At the HSE06 ΔSCF on r2SCAN geometries level, a nearest-neighbor v$_{In}$–H$_{i}$ pair in monoclinic indium gallium zinc oxide (InGaZnO$_{4}$) (space group P2/m) (Ga and Zn ordered in rows, charge -2, on the In site with 6 O at 2.15 to 2.21 Å, atom: O with 1 H at 0.98 Å, 1 Zn at 2.03 Å and 2 In at 2.23 Å, 1.0 Å from the defect) (remark: such values missed their lab check) shows an O 1s BE shift referenced to the same crystallographic site in the pristine host of 1.24 eV and an O 1s core-level binding energy shift relative to the average over O sites in the perfect crystal of 1.00 eV.

According to HSE06 ΔSCF on r2SCAN geometries, an O atom (neighbours Ga at 1.81 Å (which has 4 O), In at 2.08 Å (6 O), In at 2.24 Å (5 O); 3.18 Å from the defect) at interstitial H (charge -1; as H on metal; nearest metals In at 1.7 Å, In at 3.1 Å, In at 3.3 Å, Ga at 3.6 Å and Zn at 3.7 Å) in amorphous oxide with a metal composition of In:Ga:Zn = 3:1:2 (remark: not checked against measurements; a learned potential made the glass; usually not the lowest form at this charge; without the cell's charged background, about 0.2 eV higher per unit of positive charge) has an oxygen 1s core-level binding energy minus its mean value in the film without defects of -0.26 eV.